Computed values

crystal & space group & system & functional & remark & result & measured \\
\hline
β-ZrMo$_2$O$_8$ & - & - & HISS & - & calculated band gap 5.05 eV & - \\
Nb$_5$Hf & C2/m & -1.5% uniaxial deformation along [100] & DFT-PBEsol & - & lowest optical phonon at the zone centre (negative if imaginary) 93.72 cm⁻¹ & - \\
2H delafossite AgAlO$_2$ & - & +1.5% uniaxial deformation along [1$\bar{1}$00] & DFT-PBEsol & - & calculated band gap 1.52 eV & unstrained AgAlO2 (β, cristobalite type): band gap = 2.95 eV \\
Rb$_3$YBr$_6$ & R$\bar{3}$ & using the Rb$_3$ScBr$_6$ cell parameters & DFT-PBEsol & without LO-TO splitting & top optical phonon 197 cm⁻¹ & - \\
Pt$_{10}$CuNi & Imm2 & - & DFT (LDA) & - & density of states within about 0.4 eV of the Fermi level 1.571 states/eV per atom; spin polarisation near the Fermi level -7.82 %; largest spin moment on one atom 0.530 μB & - \\
YNi$_2$ & Fd$\bar{3}$m & calculated on the CmNi2 crystal lattice & BLYP & - & density of states within about 0.2 eV of the Fermi level 0.587 states/eV per atom; largest spin moment on one atom 0.000 μB & - \\
NiSi2 & Fm-3m & -1% biaxial strain in the (001) plane & DFT (LDA) & - & resistivity times mean free path, ρλ (in the basal plane) 12.56 10⁻¹⁶ Ω m²; resistivity times mean free path, ρλ (along c) 11.79 10⁻¹⁶ Ω m²; energy relative to the unstrained cell 1.076 meV/atom; mean in-plane stress, positive in tension -1.565 GPa & - \\
AgCuSb & F$\bar{4}$3m & -4.5% (001) biaxial strain & LAK & - & density of states within about 0.2 eV of the Fermi level 0.371 states/eV per atom; mean Fermi velocity 8.724 10⁵ m/s; mean in-plane stress, positive in tension -3.678 GPa & - \\